Computed values

With DFT (PBEsol), we obtain for CsRbCd2SbAs (space group P1) an average DOS within approximately ±0.4 eV of the Fermi level of 0.092 states/eV per atom.
With EAM (force field), we obtain for Ag5Al4 (space group I4/mmm) (remark: without LO-TO splitting) an ω_max(Γ) of 254 1/cm.
Calculations on a Nb_Ta center in Ta2MoMn (space group P4/mmm) (1/16 substitution) with r2SCAN+SOC yield a ΔE_sub of 0.23 eV.
With DFT-LDA, we obtain for a V_Cd^0 center (site 3 of 3) in Cd3Zn4S4Se3 (space group R3m) (42-site supercell) (remark: doubtful: the moment doesn't fit the electron count, so bands are partly filled on this k-mesh) a calculated largest spacing between adjacent energy levels near the Fermi level of 0.852 eV and a calculated gap between the highest occupied and lowest unoccupied levels of 0.000 eV.
Calculations on YLuZn2P2O2 (space group P2/m) with MACE-MPA-0+D3(BJ) (machine-learned potential) yield a bulk modulus K of 110 GPa.
Calculations on a Sb_Te center in Sn2S3Te (space group P3m1) (1/4 substitution) with r2SCAN+D3(BJ) yield a unit cell dimension a of 3.724 Å, a lattice parameter c of 12.53 Å, a mean dopant–neighbour distance over the 3 closest atoms of 2.938 Å and a ΔV_atom/V_atom of -0.512 %.
Calculations on an Au_Mg center in Mg2Pb5Se7 (space group P-1) (1/4 substitution) with DFT (r2SCAN) yield a unit cell dimension a of 4.181 Å, a unit-cell edge length b of 7.317 Å, a lattice parameter c of 13.03 Å, a mean dopant–neighbour distance over the 6 closest atoms of 2.926 Å and a ΔV_atom/V_atom of 0.495 %.
With DFT (r2SCAN), we obtain for TaNb7 (space group I4/mmm) an average DOS within approximately ±0.2 eV of the Fermi level of 1.449 states/eV per atom.
With DFT-LDA, we obtain for a V_Te^0 center (site 4 of 5) in Cd3Zn3SeTe5 (space group P3m1) (36-atom host supercell, chemical potentials taken from the elemental phases) (remark: doubtful: it includes the strain energy of another functional's geometry) a defect formation energy of 3.06 eV.
With DFT (PBEsol), we obtain for the (010) surface of Fr2Tl3I5 (space group C2/m) (10.1 Å thin film) a VBM depth below vacuum of 4.73 eV.
With DFT (PBEsol), we obtain for a neutral Se vacancy (site 7 of 8) in Ti2NbMoSe8 (space group Cm) (24-atom cell) an average DOS within approximately ±0.4 eV of the Fermi level of 0.561 states/eV per atom, a total magnetic moment per cell of 0.000 μB and a largest single-site spin moment (m_max) of 0.000 μB.
With hybrid DFT (HSE06), we obtain for the (10-10) surface of ReO3 (space group P6/mmm) (15.4 Å thin film) (remark: doubtful: it includes the strain energy of another functional's geometry) a surface formation energy of 1.10 J/m^2.